{"compound": "AlMo7O12", "space_group": "R-3", "method": "r2SCAN+U", "rigidity modulus [GPa]": 69, "elastic modulus [GPa]": 184}
{"compound": "B2CGd", "space_group": "Pbam", "method": "r2SCAN", "mass per unit volume [g cm⁻³]": 7.18, "decomposition energy ΔEd (compound minus competing phases) [meV atom⁻¹]": 9, "cohesive energy (E_coh) [eV atom⁻¹]": 6.55, "DOS at the Fermi level [per eV per atom]": 0.20}
{"compound": "AgSiTe2", "space_group": "P-1", "method": "PET-MAD, harmonic, on a structure that the potential relaxed and DFT didn't", "lowest zone-center optical phonon frequency (MLIP, imaginary shown as negative) [cm-1]": 32, "highest zone-centre mode wavenumber from an ML force field neglecting LO/TO splitting [cm-1]": 469, "lowest phonon frequency at cell-doubling wavevectors from a machine-learning potential (negative if imaginary) [cm-1]": 7, "wavenumber of the largest imaginary mode from a machine-learned force field (written as negative, 0 if absent) [cm-1]": 0, "highest phonon frequency from a machine-learned interatomic potential [cm-1]": 469, "average phonon frequency from a machine-learning interatomic potential [cm-1]": 147}
{"compound": "MgNi2Pd9Te2", "space_group": "P4/mmm", "system": "double counting: fixed, bands: pbesol, kelvin: 600", "method": "PBEsol+DMFT at 600 K with a fixed double counting", "DMFT magnetic-ion character of the band-edge states (lesser of the two edge values, 0 if there is no gap or a broad band defines it) [%]": 0.00}